DFT results

TaNi₂Si₂ (I4/mmm)
functional: N12
formation enthalpy: -0.72 eV per atom

InMnGaF₆ (P312)
functional: GW (G₀W₀@r²SCAN)
theoretical E_gap: 6.11 eV

Zr₂VAl₃ (R3̄m), uniaxially strained by +2.4% along [0001], zero transverse strain
functional: MS2
density of electronic states g(E) within roughly 0.2 eV on either side of the Fermi level: 0.710 states/eV per atom
spin polarization ratio near the Fermi energy: -0.01 %
largest atomic spin magnetic moment: 1.329 μB

In4GaAsP4 (Imm2)
functional: DFT-r2SCAN
remark: without LO-TO splitting
top zone-centre optical mode: 343 cm⁻¹

Tl2PdClBr3 (Amm2)
functional: MACE-MPA-0 (machine-learned potential)
modulus of rigidity (Hill average): 5.23 GPa
aggregate Young's modulus Y (VRH): 13.51 GPa
ν_VRH: 0.293
polycrystalline longitudinal elastic wave velocity vl: 1.883 km s⁻¹
aggregate shear-wave velocity VS: 1.019 km s⁻¹
Debye temperature derived from elastic moduli: 101.4 K

perovskite GdScO₃, uniaxially strained by +2% along [100]
functional: TASK
largest atomic spin magnetic moment: 6.752 μB

Pb6CdSTe6 (R3m)
functional: optB88-vdW
theoretical E_gap: 0.59 eV

BaPBiO₆ (P312)
functional: AM05
remark: doubtful
harmonic average of the effective mass of holes over crystal directions: 5.222 m₀

Sr₂AlO₃H (I4mm)
functional: AFQMC
cohesion energy: 5.192 eV per atom

Ge₃Si₂C (I4̄m2), +1% biaxial (001) strain at constant perpendicular cell length
functional: PET-MAD-S 1.6 (machine-learned potential)
strain energy: 2.477 meV/atom
mean in-plane stress (negative in compression): 2.158 GPa

PtAu₂ (C2/m)
functional: EAM (force field)
wavenumber of the lowest-lying optical phonon at the Brillouin zone centre (negative if imaginary): 74.97 cm⁻¹

Au₂In (Fd3̄m)
functional: r²SCAN+rVV10
remark: doubtful
density of electronic states g(E) within roughly 0.2 eV on either side of the Fermi level: 0.416 states/eV per atom

Ca₄TeSeF₄ (Cmmm), (001) biaxial strain, ε = +3%
functional: DFT-HSE06
average volume per atom: 19.4 A^3/atom

WGa₂ (Cmcm)
functional: DFT-PBEsol
Debye temperature derived from elastic moduli: 402.6 K

Zr4RuCu (Cmmm)
functional: DFT-PBEsol
remark: without LO-TO splitting
top zone-centre optical mode: 227 cm⁻¹

thortveitite-type Sc₂Ge₂O₇
functional: HLE17
theoretical E_gap: 4.57 eV